With DFT (r2SCAN), we obtain for C2CrLa (space group P6_3/mmc) a largest atomic moment of 1.55 μB, a magnetisation of 0.00 T, a size of the spin polarisation at Fermi level of 0.00 % and a lead of parallel spins over the best other order of -83 meV per magnetic atom.

Calculations on MgSb5 (space group P-3m1) with r2SCAN+rVV10 yield a density of 5.86 g/cm³, a cohesive energy of 2.74 eV/atom and a states at Fermi level of 0.146 per eV per atom.

With PBEsol+DMFT at 600 K with a fixed double counting, paramagnetic, we obtain for Fe3PdSb4 (space group P6_3/mmc) (double counting: fixed, kelvin: 600) a paramagnet's gap by DMFT of 0.0 eV, a mass enhancement by DMFT of 2.48, an electronic heat capacity coefficient γ by DMFT, per formula unit of 87.7 mJ/(mol K²), a paramagnet's largest lasting local moment along one axis by DMFT of 1.01 μB and a largest instantaneous local moment along one axis by DMFT of 1.95 μB.

With DFT (r2SCAN), we obtain for CuFePt6 (space group Fm-3m) a shear modulus of 85 GPa and a Young's modulus of 228 GPa.